Computed values

Crystal; Space group; System; Functional; Remark; Result
B2 MnZn; Pm-3m; (110) surface; RPBE; -; "DFT (RPBE) adsorption energy for H* -0.23 eV; E_ads of OH (RPBE) -0.34 eV; DFT-RPBE adsorption energy of atomic hydrogen minus that of OH 0.11 eV"
CuPdH; P4/nmm, #129; (101) facet; RPBE; -; DFT (RPBE) adsorption energy for H* -0.09 eV
ZrAl3-type Pd3Mg; -; (114) facet; RPBE; -; DFT (RPBE) adsorption energy for H* -0.52 eV
Ag2HgSiSe2S2; C2; (100) surface; RPBE; relaxed again to a volume 8% larger than its try's; DFT (RPBE) adsorption energy for H* 0.87 eV
Ni2ScSb2; P4/nmm, #129; -; RPBE; −0.34 eV on another face; DFT (RPBE) adsorption energy for H* -0.60 eV
SnHgCu2Te2S2; C2, #5; (100) facet; RPBE; relaxed again to a volume 9% larger than its try's; DFT (RPBE) adsorption energy for H* 0.56 eV
SnGaInTe; Cc, #9; (010) facet; RPBE; relaxed again to a volume 11% larger than its try's; DFT (RPBE) adsorption energy for H* 0.45 eV
GdNi2Hg; Pmma; (001) surface; RPBE; -; "DFT (RPBE) adsorption energy for H* -0.09 eV; DFT (RPBE) adsorption energy for O* -1.35 eV; RPBE adsorption energy of H relative to that of O 1.26 eV"
zinc blende SnGe; -; (100) facet; RPBE; relaxed again to a volume 9% larger than its try's; "DFT (RPBE) adsorption energy for H* -0.19 eV; E_ads of OH (RPBE) -0.23 eV; DFT-RPBE adsorption energy of atomic hydrogen minus that of OH 0.04 eV"
In3CuSb2Te2; P-4m2, #115; (001) facet; RPBE; relaxed again to a volume 9% larger than its try's; DFT (RPBE) adsorption energy for H* 1.34 eV
InTaS2; P-6m2; (0001) surface; RPBE; relaxed again to a volume 9% larger than its try's; DFT (RPBE) adsorption energy for H* 0.48 eV
B2 CuPd; -; (110) facet; RPBE; -; DFT (RPBE) adsorption energy for H* -0.39 eV
Ni2TbGeP; I4mm, #107; (103) facet; RPBE; -; "DFT (RPBE) adsorption energy for H* 0.14 eV; E_ads of CH3 (RPBE) 0.98 eV; DFT-RPBE adsorption energy of atomic hydrogen minus that of CH3 -0.85 eV"
Mg12Nd; I4/mmm, #139; -; RPBE; -; DFT (RPBE) adsorption energy for H* -0.40 eV
FeB-type titanium monosilicide; -; (110) facet, slab: large; RPBE; -; DFT (RPBE) adsorption energy for H* -0.15 eV
Ir8Fe; I4/mmm, #139; (301) facet; RPBE; -; DFT (RPBE) adsorption energy for H* -0.415 eV
orthorhombic triiron boride; Pnma, #62; (111) facet, slab: large; RPBE; -; DFT (RPBE) adsorption energy for H* -0.81 eV
Co2TiB4; Immm, #71; (112) facet; RPBE; -; "DFT (RPBE) adsorption energy for H* -0.44 eV; E_ads of OH (RPBE) -0.74 eV; DFT-RPBE adsorption energy of atomic hydrogen minus that of OH 0.30 eV"
BaRu2O6; P-31m; (10-11) surface; RPBE; -; DFT (RPBE) adsorption energy for H* -0.589 eV
AlGaAg2Te4; I-4, #82; (110) facet; RPBE; -; DFT (RPBE) adsorption energy for H* 0.31 eV
InAuNi; Imma, #74; (011) facet; RPBE; -; "DFT (RPBE) adsorption energy for H* -0.296 eV; E_ads of CO (RPBE) -1.11 eV; DFT-RPBE adsorption energy of atomic hydrogen minus that of CO 0.81 eV"
La3AsTe3; P2_1/m, #11; (001) facet; RPBE; -; "DFT (RPBE) adsorption energy for H* 0.80 eV; E_ads of OH (RPBE) 0.15 eV; DFT-RPBE adsorption energy of atomic hydrogen minus that of OH 0.65 eV"
niobium subcarbide (Nb2C); P-3m1, #164; (11-20) facet, slab: large; RPBE; -; DFT (RPBE) adsorption energy for H* -1.20 eV
Cd2Mn5Si; I4/mmm, #139; (001) facet; RPBE; -; "DFT (RPBE) adsorption energy for H* -0.41 eV; DFT (RPBE) adsorption energy for N* -1.70 eV; RPBE adsorption energy of H relative to that of N 1.283 eV"
ZnCu2Y2; Immm, #71; (001) facet; RPBE; -; "DFT (RPBE) adsorption energy for H* -0.49 eV; E_ads of OH (RPBE) -2.11 eV; DFT-RPBE adsorption energy of atomic hydrogen minus that of OH 1.62 eV"
Zn3Nb3C; Fd-3m, #227; (111) facet; RPBE; -; DFT (RPBE) adsorption energy for H* -1.152 eV
Ag2Ba; P6/mmm, #191; (10-11) facet; RPBE; relaxed again to a volume 9% larger than its try's; "DFT (RPBE) adsorption energy for H* 0.004 eV; E_ads of CO (RPBE) -0.25 eV; DFT-RPBE adsorption energy of atomic hydrogen minus that of CO 0.25 eV"
Zr3HfC2; R-3m, #166; (01-12) facet, slab: large; RPBE; -; "DFT (RPBE) adsorption energy for H* -0.89 eV; E_ads of OH (RPBE) -1.789 eV; DFT-RPBE adsorption energy of atomic hydrogen minus that of OH 0.90 eV"
Mg2CdTeSe2; Cmc21; (110) surface; RPBE; -; DFT (RPBE) adsorption energy for H* 1.51 eV
NiTbB4; I4/mmm, #139; (111) facet; RPBE; -; DFT (RPBE) adsorption energy for H* -0.67 eV
HfGeO4; I41/a; (001) surface; RPBE; -; DFT (RPBE) adsorption energy for H* 0.49 eV
FeLaSi; P4/nmm, #129; (001) facet; RPBE; -; "DFT (RPBE) adsorption energy for H* -0.19 eV; E_ads of NH2 (RPBE) -0.50 eV; DFT-RPBE adsorption energy of atomic hydrogen minus that of NH2 0.31 eV"